First-principles data

AcLi2NaSb2 [P-3m1] | r²SCAN | hole mass (harmonic mean over directions): 0.287 m_e